{"formula": "Mn2CuGe", "sg": "P4/mmm", "xc": "MACE-MPA-0 (machine-learned potential)", "elastic constant C44 [GPa]": 97.63, "Poisson's ratio (Hill average)": 0.286, "longitudinal speed of sound in a polycrystal [km/s]": 5.196, "transverse speed of sound in a polycrystal [km/s]": 2.846, "elastic Debye temperature [K]": 402.3}
{"formula": "Ga2PSb", "sg": "I-42d", "xc": "DFT-HSE06", "formation energy [eV per atom]": -0.35}
{"formula": "rhombohedral Ge₄C", "sg": "R3m, rhombohedral", "case": "+3% (0001) biaxial strain, out-of-plane dimension fixed", "xc": "HSE12", "energy relative to the unstrained cell [meV/atom]": 21.76, "mean in-plane stress, positive in tension [GPa]": 5.948}
{"formula": "monoclinic BeZnS₂", "sg": "Cm, monoclinic", "xc": "DFT-r2SCAN", "mean electron effective mass [electron masses]": 0.40}